PBE0-D3(BJ)//ωB97X-D3(BJ) gives the gas-phase dissociative electron attachment e⁻ + Ge(OEt) → Ge + OEt⁻ (remark: not checked against measurements; an atom's spin-orbit lowering may be too small) a thermodynamic threshold energy at 0 K of 2.07 eV.

HSE06 on r2SCAN geometries gives an O atom (bonded to 1 Ga and 2 Zn; to 1 In, 1 Ga and 2 Zn without the defect; 2.70 Å from the defect) at an O vacancy holding two H (charge 0; as two H on metals; the missing O was bonded to 3 In and 1 Zn; nearest metals In at 2.1 Å, Zn at 2.3 Å, In at 2.5 Å, In at 2.6 Å and Zn at 3.4 Å) in amorphous phase of In-Ga-Zn-O with 1:1:2 cation stoichiometry (remark: such values missed their lab check; a learned potential made the glass; includes a lasting rearrangement of the glass) a nuclear quadrupole coupling constant C_Q of ¹⁷O of 5.83 MHz.